{"formula": "RhO2", "sg": "P42/mnm", "case": "(001) surface, 4.6 Å film", "xc": "PBE", "density of states within about 0.2 eV of the Fermi level [states/eV per atom]": 1.060}
{"formula": "AgCrTe₂(112̄0) slab", "sg": "P3̄m1", "case": "6.3-Å-thick slab", "xc": "PBEsol", "density of states within about 0.2 eV of the Fermi level [states/eV per atom]": 0.290, "spin polarisation near the Fermi level [%]": 78.64, "largest spin moment on one atom [μB]": 3.193}
{"formula": "HfGe₂(001) slab", "sg": "Cmcm", "case": "7.5-Å-thick slab", "xc": "vdW-DF", "remark": "doubtful", "density of states within about 0.2 eV of the Fermi level [states/eV per atom]": 0.363}
{"formula": "HfNiSi₂(100) slab", "sg": "Pmn2₁", "case": "7.7-Å-thick slab", "xc": "PBEsol", "density of states within about 0.2 eV of the Fermi level [states/eV per atom]": 0.380}